4H-silicon carbide, Ru at the Si position, 4H, hexagonal Si site, charge state +1, 1 unpaired electron, defect concentration 1×10²⁰ cm⁻³, free-carrier scattering neglected / r²SCAN + T-matrix and Boltzmann transport (remark: this method missed its lab check on dopants that give free carriers; the defect's scattering is probably a little low; leaves out scattering by the defect's spin or reorientation; rough, as its electronic state depends on the k-points; sensitive to a small gap between the defect's levels) / κL (⊥ c, 300 K) 173 W/m·K / κL ∥ c at 300 K 151 W/m·K
beta-gallium(III) oxide, Ga vacancy defect adjacent to Mg at the Ga position, 4-fold O-coordinated Ga site (mean distance 1.84 Å) and 6-fold O-coordinated Ga site (mean distance 2.00 Å), total magnetic moment 2 μB for q = -2 and 1 μB for q = -3, metastable configuration for q = -3 / r²SCAN (remark: the pair isn't bound at some charges; the host also self-traps holes; its two charges lie on unlike sites; such energies were too low in their lab check) / Eem^vert (h⁺ capture, initial q = -3) 0.82 eV / E_abs for hole photoemission to the valence band from q = -2 (vertical) 2.76 eV